Computed values

Cr$_2$K$_2$PuS$_6$ (C2/m) by r²SCAN => net moment 0.9 μB per atom
Ag$_2$In$_5$La$_4$ (P2/m) by r²SCAN => magnetisation 0.024 T, spin polarisation at Fermi level 9 %
SrAg5Ga2 (Immm) by r²SCAN => states at the Fermi level 0.39 per eV per atom
Tl2NpCl4F2 (C2/m) by r2SCAN+rVV10 => hole mass (at 2° from c) 18 m_e, hole mass (along b) 33 m_e
CsFePuCl6 (C2) by r2SCAN+U => net moment 0.1 μB per atom
IrPt$_3$Sn$_4$ (P2/m) by r²SCAN => shear modulus 52.4 GPa, Young's modulus 141 GPa, Poisson ratio 0.34, density 13 g/cm³, hydrostatic bulk modulus 150 GPa, universal anisotropy index 1.5
Fe$_4$IrMnSi$_2$ (P$\bar{4}$m2) by r2SCAN + SOC => magnetic anisotropy constant 2.66 MJ/m³, magnetic anisotropy energy 0.31 meV per magnetic atom, magnetic anisotropy field 4.5 T, magnetic hardness parameter 1.22, bound on the energy product 445 kJ/m³, spin magnetisation 1.50 T
AuCoNi$_2$Sc$_4$ (R$\bar{3}$m) by r²SCAN => sizes of spin moments (with spin-orbit coupling, Co) 1.42 μB, sizes of spin moments (with spin-orbit coupling, Ni) 0.47 μB
CFe$_2$Ge$_2$Sc$_2$ (C2/m) by r²SCAN => plasma frequency 2.52 eV, rms Fermi velocity 3.20 ×10⁵ m/s, resistivity times mean free path 26.2 ×10⁻¹⁶ Ω m², lowest plasma frequency 1.86 eV, highest plasma frequency 3.05 eV, resistivity times mean free path along best axis 18.3 ×10⁻¹⁶ Ω m²
Ag$_2$BiIn$_2$ (P4/mbm) by r²SCAN => mean Bader basin volume (Ag) 21.1 Å³, mean Bader basin volume (In) 22.2 Å³, mean Bader basin volume (Bi) 30.3 Å³
IrK$_2$O$_4$ (C2/m) by HSE => sizes of the largest moments within atomic spheres (Ir) 0.36 μB, sizes of the largest moments within atomic spheres (O) 0.19 μB
C$_{20}$H$_{20}$Cl$_2$CoN$_4$O$_{10}$ (P$\bar{1}$) by r2SCAN+rVV10 => other spins edge below the valence band top 0.39 eV, other spins edge above the conduction band bottom 0.32 eV